Computed values

1. Zr in #194, N bound to a monovacancy, N coordinated by 5 Zr: DFT (r2SCAN) (remark: not checked against measurements; a site further from the vacancy may bind it more) binding energy of interstitial N to the vacancy (positive if they attract, without zero-point energy) -0.53 eV, binding energy of interstitial N to the vacancy (positive if they attract, with zero-point energy) -0.52 eV
2. Pd in #225, N bound to a monovacancy, N coordinated by 5 Pd: r²SCAN+rVV10 on rescaled r²SCAN geometries (remark: not checked against measurements; run without spin, though r2SCAN would give the crystal moments) binding energy of interstitial N to the vacancy (positive if they attract, without zero-point energy) 0.35 eV, binding energy of interstitial N to the vacancy (positive if they attract, with zero-point energy from r2SCAN) 0.34 eV
3. Ti in #194, N bound to a monovacancy, N coordinated by 6 Ti: RPBE on rescaled r²SCAN geometries (remark: not checked against measurements; a site further from the vacancy may bind it more) binding energy of interstitial N to the vacancy (positive if they attract, without zero-point energy) -0.12 eV, binding energy of interstitial N to the vacancy (positive if they attract, with zero-point energy from r2SCAN) -0.12 eV
4. Al2 Au1 in #225, bound N–vacancy pair, with the vacancy on the Al site,, 4-fold Al-coordinated N, one Au atom transferred from the Au to the Al sublattice: RPBE on rescaled r²SCAN geometries (remark: not checked against measurements) binding energy of interstitial N to the vacancy (positive if they attract, without zero-point energy) 1.27 eV, binding energy of interstitial N to the vacancy (positive if they attract, with zero-point energy from r2SCAN) 1.28 eV